| Compound | System | Functional | Remark | E^f (q = +2) [eV] | E^f (q = +1) [eV] |
|---|---|---|---|---|---|
| interstitial Si near the interface of Si4O5N2 on Si(001) | 0.3 Å into the amorphous Si4O5N2 from interface 1, bonded to 1 N + 3 Si at charge +2, bonded to 1 O + 2 Si at charge -2, Fermi level at the VBM of Si, against Si | r2SCAN | one site in one model; includes a wider rearrangement of the stack; the defect moves or rebonds away from this site; not converged with the cell's size; not checked against measurements | 2.04 | 2.02 |